DFT results

Na3SbSe3 (100) surface (P213) by band alignment in G0W0 (on r²SCAN's bands) (remark: about 0.6 eV less on a face of like energy) -> G0W0 driving force for photocatalytic hydrogen evolution at pH 7 1.49 eV
La3SiCl3 (I4132) by DFT-r2SCAN -> formation energy from the elements -1.96 eV atom⁻¹
CaPdBi (101) surface (Pnma) by DFT-r2SCAN (remark: on (101), S next to Ca and Pd, H to Pd) -> r2SCAN dissociative adsorption energy of H2S (adjacent fragments) -1.59 eV
CdMnI4 (C2/m) by r²SCAN+U+rVV10 -> average volume per atom 35.0 Å³ per atom